{"compound": "amorphous GeSe", "system": "reaction Ge-Se + H2 → Ge-H + H-Se of one molecule with one Ge-Se bond, at one 2.4 Å bond picked as typical, with the attacked Ge bonded to 2 Se and 2 Ge, and the leaving Se to 2 Ge at an angle of 96° to the bond, before the molecule comes", "method": "r2SCAN+rVV10", "remark": "a learned potential made the glass", "Bader charge of the attacked Ge [e]": 0.44, "Bader charge of the leaving Se [e]": -0.52}
{"compound": "amorphous GeS2", "system": "reaction Ge-S + H2S → Ge-SH + H-S of one molecule with one Ge-S bond, at one 2.21 Å bond picked as typical, with the attacked Ge bonded to 4 S, and the leaving S to 2 Ge at an angle of 98° to the bond, before the molecule comes", "method": "r2SCAN+rVV10", "remark": "a learned potential made the glass", "Bader charge of the attacked Ge [e]": 1.34, "Bader charge of the leaving S [e]": -0.70}